DFT results

r2SCAN+SOC predicts that cubic ThRhP (F4̄3m) has a hole eff. mass (directional harmonic avg.) of 0.541 mₑ.
PBEsol+D3 predicts that monoclinic ordered Cs₁.₅Na₀.₅AuSb (Pm) (remark: doubtful) has a hole eff. mass (directional harmonic avg.) of 1.270 mₑ.
PBEsol gives YCuS2 (C2/m) a hole eff. mass (directional harmonic avg.) of 0.513 mₑ, an isotropic shear modulus μ (Hill approximation) of 34.02 GPa, a polycrystalline Young's modulus (Hill) of 88.23 GPa, a ν_VRH of 0.297 and an aggregate compressional wave velocity VP of 5.081 km s⁻¹.
TM gives CaC4O4 (I41/amd) (-1.6% uniaxial strain along [100]) (remark: doubtful) a hole eff. mass (directional harmonic avg.) of 3.078 mₑ.
r2SCAN gives monoclinic Y₂Si₂Se₇ (C2/m) a hole eff. mass (directional harmonic avg.) of 0.590 mₑ, an isotropic shear modulus μ (Hill approximation) of 20.46 GPa, a polycrystalline Young's modulus (Hill) of 53.60 GPa, a ν_VRH of 0.309 and an aggregate compressional wave velocity VP of 4.210 km s⁻¹.
optB88-vdW predicts that tetragonal Ga₂Te₅ (I4/m) has a hole eff. mass (directional harmonic avg.) of 0.464 mₑ.
rVV10 predicts that orthorhombic PbH₃F (Pnma) has a hole eff. mass (directional harmonic avg.) of 1.177 mₑ, an isotropic shear modulus μ (Hill approximation) of 3.59 GPa, a polycrystalline Young's modulus (Hill) of 9.76 GPa and a ν_VRH of 0.359.
PBEsol predicts that rhombohedral KGdSSe (R3m) has a hole eff. mass (directional harmonic avg.) of 0.433 mₑ and a maximum local spin moment of 6.776 μB.